DFT results

Q: What does DD-r2SCAN give for a Co interstitial in monoclinic hafnium oxide (P2$_1$/c) (net magnetization 2 μB (q = +3), 1 μB (q = +2)) (remark: the host also self-traps holes; such values missed their lab check)?
A: The E$_{em}$ for hole capture at q = +2 (vertical, if radiative) is 0.60 eV and the Franck-Condon photoionization energy for hole release from charge +3 is 2.43 eV.